Calculated properties

[WC] In5AlAs2P4 (space group Pmm2) (remark: doubtful: it includes the strain energy of another functional's geometry): energy of mixing from In5AlP6 and In5AlAs6 in the Pmm2 structure = 2.281 meV/atom